DFT results

Compound, Space group, Functional, Distance to the next valence band [eV]
InAg3F6, P21/c, r2SCAN, 0.00
ZrNbO4, C2/m, r2SCAN, 2.94
GaTl4Br5, I4/mmm, r2SCAN+rVV10, 0.24
Mg2Y3Sb3O14, R-3m, r2SCAN, 0.00
C28H22Cl4O4, P-1, r2SCAN+rVV10, 0.39
NiRb2Cl6, Fm-3m, r2SCAN+U+rVV10, 0.00
Zn2Te3O7(TeO3), Pnma, r2SCAN, 0.00
CuLa2S4, P21/c, r2SCAN, 0.09
CsAgBr2, Cmcm, r2SCAN+rVV10, 0.00
Na2HoTmS4, P2/m, r2SCAN, 0.00
C10H18N2O3, P21, r2SCAN+rVV10, 0.00
SrAu2Se2, I41/amd, r2SCAN+rVV10, 0.00